Simulation summary

According to the learned potential PET-OMATPES, at its own relaxed structure and not DFT's, hexagonal Co3 La1 O9 Sr3 in P-6m2, no. 187 has a volume V after geometry optimisation with a machine-learned force field of 13.16 Å³ per atom, a MLIP formation energy (MLIP-relaxed structures) of -2.270 eV per atom and a formation energy with respect to competing phases, with relaxations and energies from the same ML interatomic potential of 96 meV atom⁻¹.
At the the learned potential PET-MAD, at its own relaxed structure and not DFT's level, monoclinic Cs3 Cu1 O5 Rh1 in C2/m, no. 12 shows a volume V after geometry optimisation with a machine-learned force field of 24.07 Å³ per atom, a MLIP formation energy (MLIP-relaxed structures) of -1.099 eV per atom and a formation energy with respect to competing phases, with relaxations and energies from the same ML interatomic potential of 89 meV atom⁻¹.
According to the learned potential PET-OMATPES, at its own relaxed structure and not DFT's, Ba7Fe3Ge4Te6 in P-3m1 has a volume V after geometry optimisation with a machine-learned force field of 34.83 Å³ per atom, a MLIP formation energy (MLIP-relaxed structures) of -1.303 eV per atom and a formation energy with respect to competing phases, with relaxations and energies from the same ML interatomic potential of 123 meV atom⁻¹.
According to the learned potential PET-OMATPES, at its own relaxed structure and not DFT's, triclinic H5 Mn2 O6 in P1, no. 1 has a volume V after geometry optimisation with a machine-learned force field of 7.31 Å³ per atom, a MLIP formation energy (MLIP-relaxed structures) of -1.420 eV per atom and a formation energy with respect to competing phases, with relaxations and energies from the same ML interatomic potential of 47 meV atom⁻¹.